Computed values

- Ga3NiSr4 (Pmm2): r²SCAN E_form -0.4 eV per atom
- NpZnPb2O8 (Cmmm): r²SCAN E_form -1.7 eV per atom